Relaxed structures from a DFT study of interstitial H near the interface of Al2O3 on Ge(001)

They can include metastable forms and reference structures, such as a clean host or a free molecule. Learned potentials proposed many of the starting structures, and made any amorphous part.

A periodic cell (Al52Ge96H4O90), relaxed in r2SCAN:
242
Lattice="11.3521 0 0 0 11.3521 0 0.9681 0.4424 29.8057" pbc="T T T"
O 8.5 8.753 0.093
Ge 5.007 10.578 0.418
Ge 2.047 1.942 0.512
Ge 4.387 4.216 0.486
Ge 7.475 1.412 0.701
Ge 10.568 4.879 0.714
Ge 1.052 6.531 0.814
Ge 7.445 7.447 0.853
Ge 9.864 9.707 0.887
Ge 3.341 0.321 1.888
Ge 5.967 2.932 1.911
Ge 0.272 3.028 1.885
Ge 3.062 5.737 1.94
Ge 5.807 8.806 1.971
Ge 8.838 5.855 2.1
Ge 0.227 8.468 2.068
Ge 8.756 0.057 2.2
Ge 1.735 10.13 3.2
Ge 4.441 7.262 3.314
Ge 10.268 1.561 3.367
Ge 1.735 4.305 3.436
Ge 7.321 4.416 3.355
Ge 4.62 1.604 3.49
Ge 7.309 10.003 3.537
Ge 10.172 7.237 3.616
Ge 3.06 8.696 4.738
Ge 0.346 0.145 4.752
Ge 8.788 2.984 4.755
Ge 0.301 5.751 4.849
Ge 5.914 5.868 4.753
Ge 5.964 0.142 4.896
Ge 3.141 2.96 4.879
Ge 8.754 8.657 4.957
Ge 1.716 1.531 6.249
Ge 7.404 1.583 6.244
Ge 4.535 4.449 6.223
Ge 10.199 4.366 6.225
Ge 1.678 7.26 6.208
Ge 4.492 10.067 6.213
Ge 10.232 10.125 6.227
Ge 7.324 7.213 6.272
Ge 0.27 2.962 7.631
Ge 5.962 3.018 7.623
Ge 8.783 5.793 7.631
Ge 3.115 5.863 7.632
Ge 0.256 8.662 7.635
Ge 5.911 8.669 7.636
Ge 3.125 0.13 7.657
Ge 8.818 0.175 7.664
Ge 4.555 1.579 9.045
Ge 1.695 4.41 9.029
Ge 1.682 10.082 9.031
Ge 7.342 10.093 9.041
Ge 10.218 1.591 9.081
Ge 7.369 4.416 9.056
Ge 10.182 7.224 9.053
Ge 4.517 7.272 9.064
Ge 11.657 0.165 10.442
Ge 3.119 2.989 10.449
Ge 5.957 5.858 10.445
Ge 8.735 8.644 10.447
Ge 3.094 8.692 10.446
Ge 5.972 0.189 10.496
Ge 8.77 3.007 10.466
Ge 11.628 5.81 10.468
Ge 4.561 4.431 11.828
Ge 10.181 10.101 11.758
Ge 1.713 1.57 11.891
Ge 7.416 1.6 11.931
Ge 10.221 4.362 11.887
Ge 7.312 7.25 11.936
Ge 1.709 7.267 11.853
Ge 4.474 10.129 11.859
Ge 3.13 5.824 13.236
Ge 11.607 8.741 13.17
Ge 8.968 0.219 13.275
Ge 11.507 2.815 13.33
Ge 5.932 3.037 13.297
Ge 8.836 5.833 13.291
Ge 5.842 8.74 13.308
Ge 3.079 11.489 13.364
Ge 1.644 4.376 14.511
Ge 7.357 10.232 14.53
Ge 10.169 7.424 14.616
Ge 4.524 1.611 14.726
Ge 7.459 4.379 14.737
Ge 1.283 10.364 14.725
Ge 4.424 7.278 14.756
Ge 10.538 1.173 15.009
Ge 11.633 5.923 15.788
Ge 6.339 0.55 15.933
Ge 3.115 3.172 16.005
Ge 6.326 6.212 15.974
Ge 8.582 8.756 15.971
Ge 2.51 8.391 16.073
Ge 7.744 2.558 16.508
O 7.592 7.353 16.543
O 4.048 4.444 16.77
H 10.906 5.197 16.937
O 1.325 7.09 16.875
O 2.145 2.397 17.295
Ge 2.118 11.138 17.312
H 5.902 11.466 17.316
O 9.092 9.607 17.395
O 3.21 9.179 17.513
O 6.373 3.236 17.596
O 6.011 5.992 17.759
O 6.146 9.121 17.955
O 8.661 2.315 18.061
Al 5.168 4.462 18.093
O 0.766 10.61 18.253
Al 0.985 6.596 18.633
Al 6.572 7.515 18.579
Al 4.559 9.103 18.646
Al 1.617 3.184 18.726
O 1.829 5.018 18.758
Al 6.982 2.343 19.081
O 11.277 3.047 19.114
Al 8.627 9.392 19.057
O 5.745 1.165 19.211
O 10.702 6.087 19.357
O 8.145 7.674 19.374
O 1.394 8.007 19.515
Al 9.781 2.128 19.626
O 4.993 7.688 19.612
Al 11.894 9.519 19.615
O 4.494 4.6 19.693
O 10.198 9.048 19.892
O 4.348 10.344 19.902
O 7.697 10.499 20.056
O 6.895 3.723 20.183
Al 11.013 4.511 20.219
Al 6.002 11.142 20.161
O 8.122 1.662 20.287
O 2.493 2.974 20.254
Al 2.814 4.837 20.318
Al 9.775 7.335 20.374
O 10.254 0.604 20.628
O 9.633 3.638 20.804
O 1.376 10.562 20.884
Al 5.619 4.375 21.175
O 1.051 4.924 21.227
O 3.059 6.404 21.172
Al 3.123 10.436 21.191
Al 4.552 7.465 21.326
Al 8.47 11.595 21.403
Al 8.094 3.108 21.502
Al 11.598 0.369 21.721
O 5.664 6.072 21.651
O 11.131 7.272 21.75
O 8.745 6.893 21.829
Al 2.695 2.364 21.922
Al 1.415 6.558 21.887
O 6.223 11.408 21.947
O 3.455 0.637 22.055
O 4.467 3.352 22.077
O 3.519 8.924 22.05
O 6.224 8.412 22.166
O 0.946 1.845 22.345
Al 7.058 6.861 22.346
O 7.208 4.226 22.536
O 8.546 1.663 22.567
O 8.468 10.277 22.722
Al 4.926 0.561 23.076
Al 10.002 7.041 23.096
Al 6.736 9.785 23.148
O 11.219 10.855 23.221
O 2.536 3.197 23.552
O 1.68 6.642 23.569
Al 4.257 3.455 23.85
Al 3.832 9.025 23.809
O 5.096 10.339 23.889
O 7.38 6.416 24.032
Al 9.716 10.211 24.042
Al 0.851 2.641 24.088
Al 7.086 4.549 24.245
O 9.973 8.406 24.206
O 4.845 1.819 24.301
Al 8.784 1.816 24.259
O 10.347 5.733 24.268
O 10.245 2.834 24.436
O 4.422 7.557 24.415
O 5.263 4.75 24.596
Al 1.012 10.869 24.608
O 7.338 2.723 24.727
Al 12.104 5.878 24.729
O 2.559 9.98 24.659
O 7.122 9.099 24.883
O 8.984 11.566 25.024
O 1.278 1.189 25.091
O 0.823 4.192 25.204
Al 9.913 4.34 25.427
Al 7.634 7.455 25.43
Al 4.89 6.322 25.486
O 11.176 10.021 25.621
O 8.141 4.686 25.785
Al 10.708 8.21 25.981
Al 5.162 1.462 26.063
O 12.012 6.937 26.15
O 6.554 11.715 26.223
Al 6.411 9.961 26.321
O 3.71 0.55 26.439
Al 3.233 10.116 26.386
Al 7.281 3.217 26.468
O 6.324 6.873 26.513
O 9.037 7.621 26.46
O 2.75 3.063 26.646
Al 2.117 1.406 26.785
O 3.762 5.85 26.755
Al 8.375 11.674 26.782
O 5.594 2.971 26.88
Al 0.904 3.797 26.985
O 2.755 8.466 26.965
O 4.865 9.574 26.988
O 8.453 2.118 27.098
O 10.44 3.994 27.081
O 1.689 10.928 27.242
Al 2.138 6.789 27.284
O 7.909 9.947 27.363
O 11.943 2.13 27.538
Al 11.258 10.535 27.469
Al 3.482 4.293 27.61
O 9.987 11.715 27.589
O 10.72 8.865 27.701
Al 10.142 2.238 27.826
O 1.777 5.042 27.882
Al 8.981 8.654 27.993
Al 6.388 6.804 28.314
Al 3.867 8.578 28.45
O 6.246 5.157 28.882
O 7.989 7.443 28.93
H 5.521 10.546 28.87
O 2.638 1.325 28.974
O 2.524 7.305 28.978
Al 2.131 11.012 29.014
H 10.946 5.075 29.145
O 5.23 7.757 29.104
O 11.764 10.79 29.323
O 3.953 3.745 29.37
O 9.675 2.563 29.511
O 3.286 9.885 29.473
O 7.318 0.741 29.667

A periodic cell (Al104Ge192H9O180, charge +1), relaxed in HSE06:
485
Lattice="11.3521 11.3521 0 -11.3521 11.3521 0 0.9681 0.4424 29.8057" pbc="T T T"
O -2.821 8.74 0.078
O 8.536 8.737 0.073
Ge -6.342 10.555 0.432
Ge 5.009 10.557 0.43
Ge -9.295 13.307 0.519
Ge 2.056 13.308 0.521
Ge -6.967 15.586 0.479
Ge 4.384 15.588 0.478
Ge -0.755 4.878 0.74
Ge -3.889 12.778 0.671
Ge 7.462 12.779 0.67
Ge -0.756 16.23 0.74
Ge 1.076 6.553 0.808
Ge -3.884 7.448 0.818
Ge 1.076 17.906 0.807
Ge -3.882 18.801 0.816
Ge -1.475 9.707 0.861
Ge -1.474 21.06 0.858
Ge 0.309 3.043 1.931
Ge -8.012 11.65 1.894
Ge 3.34 11.651 1.894
Ge -5.38 14.293 1.916
Ge 5.971 14.294 1.915
Ge 0.308 14.395 1.932
Ge 3.077 5.753 1.955
Ge -5.511 8.8 1.986
Ge 5.841 8.801 1.982
Ge 3.077 17.106 1.955
Ge -2.505 5.853 2.099
Ge 0.247 8.484 2.071
Ge -2.505 17.205 2.099
Ge 0.248 19.837 2.07
Ge -2.572 11.428 2.172
Ge 8.78 11.428 2.169
Ge -9.595 10.124 3.225
Ge 1.756 10.124 3.225
Ge -6.881 7.262 3.332
Ge 4.471 7.263 3.331
Ge -1.064 1.557 3.381
Ge -4.017 4.412 3.364
Ge -1.064 12.909 3.383
Ge -4.017 15.764 3.364
Ge 1.765 4.323 3.467
Ge -4.011 10.02 3.535
Ge 7.34 10.021 3.532
Ge -6.724 12.95 3.488
Ge 4.627 12.951 3.487
Ge 1.764 15.675 3.468
Ge -1.166 7.24 3.615
Ge -1.166 18.593 3.614
Ge -2.55 2.982 4.776
Ge -5.414 5.86 4.783
Ge 5.937 5.86 4.782
Ge -8.265 8.688 4.769
Ge 3.086 8.688 4.769
Ge -10.988 11.491 4.782
Ge 0.364 11.49 4.783
Ge -2.55 14.333 4.777
Ge 0.315 5.76 4.871
Ge -5.37 11.497 4.908
Ge 5.981 11.496 4.906
Ge -8.187 14.308 4.904
Ge 3.164 14.307 4.905
Ge 0.314 17.112 4.87
Ge -2.579 8.662 4.969
Ge -2.581 20.014 4.967
Ge -1.135 4.368 6.249
Ge 1.701 7.25 6.24
Ge -6.829 10.063 6.241
Ge 4.522 10.063 6.24
Ge 1.702 18.601 6.239
Ge -4.003 7.212 6.301
Ge -1.095 10.11 6.255
Ge -9.613 12.882 6.283
Ge -3.929 12.924 6.27
Ge 1.738 12.88 6.285
Ge 7.421 12.925 6.268
Ge -1.135 15.719 6.25
Ge -6.786 15.784 6.256
Ge 4.565 15.783 6.255
Ge -4.005 18.564 6.3
Ge -1.097 21.463 6.251
Ge 0.285 2.965 7.672
Ge -2.542 5.791 7.678
Ge 3.136 5.837 7.668
Ge -5.412 8.664 7.683
Ge 0.279 8.652 7.676
Ge 5.936 8.662 7.683
Ge -8.206 11.463 7.697
Ge -2.509 11.514 7.695
Ge 3.144 11.46 7.701
Ge 8.841 11.514 7.692
Ge -5.37 14.349 7.674
Ge 0.284 14.315 7.674
Ge 5.981 14.348 7.673
Ge -2.545 17.142 7.676
Ge 3.137 17.189 7.668
Ge 0.279 20.005 7.672
Ge -1.111 1.572 9.12
Ge -3.942 4.382 9.1
Ge 1.709 4.404 9.084
Ge -6.814 7.247 9.097
Ge -1.14 7.225 9.11
Ge 4.534 7.248 9.1
Ge -3.96 10.079 9.09
Ge 1.704 10.056 9.09
Ge 7.386 10.081 9.086
Ge -6.783 12.905 9.099
Ge -1.109 12.922 9.125
Ge 4.565 12.907 9.099
Ge -3.94 15.733 9.103
Ge 1.71 15.754 9.083
Ge -1.14 18.576 9.104
Ge 1.704 21.411 9.082
Ge 3.1 2.943 10.508
Ge 0.305 5.819 10.54
Ge 5.986 5.826 10.468
Ge -2.565 8.649 10.534
Ge 3.094 8.637 10.512
Ge 8.784 8.648 10.524
Ge -5.337 11.519 10.543
Ge 0.323 11.497 10.504
Ge 6.007 11.517 10.542
Ge 11.676 11.5 10.496
Ge -2.545 14.319 10.545
Ge 3.098 14.296 10.514
Ge 8.809 14.322 10.54
Ge 0.304 17.172 10.536
Ge 5.992 17.182 10.468
Ge 3.101 19.998 10.5
Ge 4.566 4.391 11.825
Ge 4.567 15.75 11.821
Ge -1.092 4.355 11.945
Ge -6.832 10.079 11.866
Ge -1.12 10.115 11.884
Ge 4.508 10.085 11.871
Ge 10.224 10.119 11.87
Ge -1.084 15.701 11.945
Ge 1.694 1.528 11.996
Ge -3.999 7.217 11.96
Ge 7.351 7.22 11.951
Ge 1.697 7.263 11.993
Ge -3.91 12.91 12.024
Ge 1.692 12.88 12.003
Ge 7.433 12.917 12.012
Ge 1.706 18.621 11.972
Ge -2.508 5.787 13.329
Ge 3.175 5.754 13.274
Ge -5.484 8.668 13.308
Ge 5.853 8.656 13.302
Ge -5.41 14.401 13.319
Ge 5.941 14.404 13.315
Ge -2.523 17.128 13.316
Ge 3.183 17.129 13.264
Ge 0.286 20.145 13.338
Ge 0.271 8.775 13.364
Ge -8.196 11.44 13.382
Ge 3.137 11.43 13.4
Ge -2.397 11.507 13.426
Ge 8.953 11.516 13.411
Ge 0.21 2.876 13.451
Ge 0.209 14.226 13.465
Ge -4 10.092 14.604
Ge 7.315 10.129 14.583
Ge 1.809 15.664 14.648
Ge 1.793 4.295 14.671
Ge -1.162 7.321 14.696
Ge -6.694 12.843 14.726
Ge 4.64 12.859 14.717
Ge -1.12 18.649 14.652
Ge 4.472 7.198 14.762
Ge -3.875 15.669 14.787
Ge 7.469 15.681 14.778
Ge 4.488 18.552 14.762
Ge 1.646 10.153 14.93
Ge 1.681 21.497 14.903
Ge -1.224 12.981 15.148
Ge 10.122 12.993 15.129
Ge 0.421 5.899 15.843
Ge 0.432 17.239 15.848
Ge 8.523 8.534 15.92
Ge -5.076 6.056 16.005
Ge 6.273 6.053 15.989
Ge -2.803 8.582 16.046
Ge -4.904 11.838 15.988
Ge 6.43 11.87 15.991
Ge -8.266 14.095 16.125
Ge 3.106 14.145 16.121
Ge 2.791 8.361 16.169
Ge 2.796 19.704 16.167
Ge -3.423 13.815 16.394
Ge 7.921 13.839 16.397
Ge 0.568 0.416 16.516
Ge 0.575 11.794 16.577
O -3.889 7.247 16.683
O 7.479 7.263 16.664
O 1.521 7.06 16.831
O 1.498 18.424 16.836
H -0.305 5.231 17.028
H -0.319 16.578 17.019
O 1.762 1.823 17.132
O 1.77 13.263 17.098
O -2.257 9.502 17.391
O 9.041 9.53 17.396
H 9.953 9.912 17.435
H -5.427 11.485 17.367
H 5.917 11.47 17.361
O -4.973 14.488 17.378
O 6.389 14.496 17.385
O -7.79 9.126 17.494
O 3.644 9.117 17.457
O 3.559 3.507 17.658
O 5.805 5.838 17.719
O 3.59 14.892 17.656
O 5.786 17.199 17.726
O 0.088 22.127 17.908
O 0.359 10.997 18.087
O -2.647 13.675 18.065
O 8.705 13.664 18.066
O 6.522 9.133 18.24
O -4.881 9.152 18.203
Al -6.101 15.556 18.404
Al 5.252 15.578 18.409
Al 1.841 3.136 18.589
Al 0.991 6.753 18.593
Al 6.579 7.31 18.577
Al -4.751 7.353 18.555
Al 1.843 14.492 18.585
Al 0.994 18.089 18.599
Al -6.569 9.173 18.695
Al 4.807 9.185 18.704
O 1.68 5.078 18.814
O 1.694 16.431 18.806
O 0.058 3.046 18.983
Al -2.993 9.365 19
Al -4.302 13.751 18.986
Al 7.05 13.763 18.991
O 0.059 14.403 18.989
Al 8.26 9.326 19.09
O 1.269 8.326 19.176
O -5.563 12.608 19.209
O 5.786 12.622 19.213
O 1.24 19.657 19.209
O -0.599 6.202 19.333
O -0.606 17.536 19.324
O -3.21 7.574 19.394
Al 0.347 9.777 19.384
O -3.221 18.883 19.397
Al 0.329 21.107 19.4
Al -1.488 13.564 19.549
Al 9.858 13.578 19.549
O -6.294 7.676 19.579
O 5.058 7.677 19.579
O -4.761 15.289 19.731
O 6.598 15.299 19.736
O 4.361 4.775 19.819
O -1.283 9.154 19.838
O 4.364 16.124 19.835
O -1.326 20.484 19.797
O -6.899 10.394 19.925
O 4.468 10.395 19.939
Al -0.147 4.575 20.029
Al -0.156 15.912 20.039
O -3.64 10.648 20.054
O 7.689 10.661 20.082
O 2.491 3.005 20.233
Al -5.323 11.281 20.219
O 2.492 14.36 20.235
Al 2.706 4.917 20.335
Al -1.565 7.428 20.334
Al 6.01 11.32 20.253
Al 2.708 16.271 20.338
Al -1.561 18.748 20.335
O -3.244 13.232 20.352
O 8.106 13.241 20.361
O 10.26 12.038 20.543
O -1.086 12.044 20.562
O 1.35 22.07 20.637
O -1.584 3.736 20.676
O 1.364 10.69 20.698
O -1.59 15.08 20.685
O 2.948 6.569 21.08
Al -8.257 10.477 21.081
Al 3.099 10.47 21.098
Al -5.735 15.772 21.139
Al 5.62 15.774 21.145
O 2.95 17.924 21.082
O 1.061 4.955 21.281
Al 4.515 7.488 21.272
O 1.057 16.317 21.275
Al 4.525 18.845 21.27
Al -2.805 11.656 21.357
Al 8.534 11.676 21.378
Al 11.615 11.8 21.648
Al -2.951 14.461 21.615
Al 8.412 14.477 21.618
O 5.651 6.125 21.689
O -0.191 7.361 21.719
Al 0.271 11.786 21.658
O 5.649 17.473 21.699
O -0.198 18.722 21.704
O -2.582 6.975 21.819
O -2.58 18.315 21.818
Al 2.721 2.389 21.881
Al 1.389 6.599 21.928
Al 2.729 13.736 21.881
Al 1.389 17.962 21.918
O -7.855 8.992 21.999
O 3.519 8.982 22.005
O -5.098 11.51 21.991
O 6.273 11.541 22.013
O -7.914 11.998 22.012
O 3.46 11.998 22.016
O -5.12 8.502 22.112
O 6.26 8.509 22.106
O 4.57 14.643 22.07
O -6.798 14.655 22.062
O 0.963 1.895 22.321
Al -4.284 6.972 22.284
Al 7.069 6.969 22.289
O 0.976 13.237 22.326
O -4.099 15.563 22.328
O 7.263 15.572 22.333
O -2.541 13.015 22.577
O 8.833 13.03 22.58
O -2.857 10.329 22.676
O 8.504 10.336 22.68
Al -1.32 7.096 23.057
Al -4.598 9.859 23.11
Al 6.767 9.856 23.123
Al -6.454 11.938 23.06
Al 4.906 11.947 23.078
Al -1.316 18.444 23.056
O -0.066 22.227 23.138
O -0.077 10.88 23.156
O 2.574 3.239 23.502
O 2.579 14.596 23.498
O 1.709 6.691 23.586
O 1.684 18.061 23.579
Al -7.506 9.058 23.758
Al 3.854 9.057 23.766
Al -7.057 14.801 23.813
Al 4.299 14.802 23.818
O -6.249 10.365 23.861
O 5.114 10.365 23.862
O -3.963 6.435 23.952
Al -1.592 10.24 23.966
Al 9.772 10.243 23.97
O -3.963 17.781 23.952
Al 0.894 2.691 24.055
Al 0.9 14.036 24.053
Al -4.247 15.927 24.093
Al 7.106 15.936 24.096
O -0.973 5.78 24.231
O -1.35 8.449 24.174
O -0.976 17.127 24.227
O -1.347 19.8 24.168
O -6.527 13.168 24.306
Al -2.485 13.179 24.292
O 4.822 13.172 24.325
Al 8.868 13.188 24.299
O -1.054 2.894 24.426
O 4.435 7.583 24.377
O -1.056 14.238 24.42
O 4.418 18.935 24.377
O -3.983 14.108 24.549
O 7.368 14.113 24.548
O -6.053 16.116 24.522
O 5.301 16.118 24.527
O -8.767 10.013 24.636
O 2.59 10.015 24.638
Al 1.046 10.906 24.566
Al 1.049 22.261 24.558
Al 0.77 5.921 24.727
Al 0.767 17.27 24.725
O -4.225 9.108 24.832
O 7.133 9.104 24.836
O 1.314 1.228 25.047
O -2.324 11.553 24.985
O 9.03 11.557 24.981
O 1.319 12.579 25.052
O 0.871 4.236 25.181
O 0.872 15.585 25.177
Al -1.421 4.395 25.389
Al 4.894 6.331 25.438
Al -3.719 7.46 25.372
Al 7.635 7.452 25.374
Al -1.423 15.739 25.384
Al 4.891 17.688 25.438
O -0.138 10.057 25.581
O -0.146 21.416 25.567
O -3.199 4.702 25.662
O -3.201 16.051 25.66
Al -0.641 8.25 25.935
Al -0.64 19.601 25.93
O 0.664 6.981 26.137
Al -6.179 12.808 26.051
Al 5.174 12.809 26.066
O 0.663 18.331 26.135
O -4.774 11.719 26.167
O 6.58 11.718 26.17
Al -4.939 9.965 26.265
Al 6.417 9.964 26.27
Al -4.049 14.574 26.306
Al 7.304 14.578 26.306
O -2.315 7.63 26.403
Al -8.113 10.144 26.361
Al 3.24 10.145 26.367
O -2.311 18.98 26.401
O -5.023 6.879 26.468
O 6.332 6.873 26.469
O -7.639 11.93 26.458
O 3.716 11.929 26.47
O 2.752 3.095 26.672
O 3.759 5.872 26.717
Al -2.957 11.659 26.714
Al 8.396 11.66 26.712
O 2.753 14.447 26.674
O 3.757 17.225 26.718
Al -9.239 12.791 26.754
Al 2.114 12.79 26.761
O -5.684 14.309 26.809
O 5.675 14.308 26.82
O -6.482 9.601 26.947
O 4.873 9.598 26.946
O -2.829 13.482 26.863
O 8.528 13.484 26.852
Al 0.901 3.835 26.956
O -0.908 4.053 27.044
O 2.754 8.505 26.963
Al 0.9 15.186 26.954
O -0.909 15.401 27.039
O 2.751 19.859 26.962
O -9.67 10.969 27.213
O 1.683 10.968 27.219
Al 2.138 6.835 27.268
O -3.445 9.952 27.315
O 7.912 9.951 27.315
Al 2.136 18.188 27.267
Al -0.097 10.564 27.43
Al -0.098 21.92 27.426
O 0.57 2.162 27.473
O 0.571 13.514 27.478
Al 3.437 4.354 27.623
O -0.655 8.9 27.646
O -1.379 11.731 27.574
O 9.973 11.733 27.572
Al 3.433 15.709 27.625
O -0.651 20.256 27.638
Al -1.222 13.617 27.749
Al 10.13 13.62 27.747
O 1.759 5.091 27.865
Al -2.381 8.656 27.934
Al 8.975 8.655 27.932
O 1.755 16.444 27.863
Al -4.97 6.826 28.277
Al 6.385 6.823 28.278
Al 3.875 8.614 28.429
Al 3.873 19.968 28.427
O -3.361 7.462 28.9
H -5.807 10.504 28.884
H 5.544 10.506 28.882
O -5.127 16.547 28.882
O 6.223 16.55 28.881
O -3.359 18.813 28.898
O 2.544 7.324 28.972
Al -9.228 11.039 28.981
Al 2.124 11.037 28.985
O -8.776 12.715 28.997
O 2.576 12.714 29
O 2.543 18.676 28.971
O -6.111 7.797 29.062
O 5.244 7.795 29.062
H -0.373 5.03 29.177
H -0.374 16.381 29.177
O 0.412 10.776 29.293
O 0.411 22.13 29.289
O 3.947 3.768 29.37
O -8.062 9.927 29.441
O 3.292 9.925 29.442
O -1.785 13.946 29.4
O 9.564 13.948 29.396
O 3.944 15.122 29.371
O -4.065 12.101 29.693
O 7.287 12.102 29.691
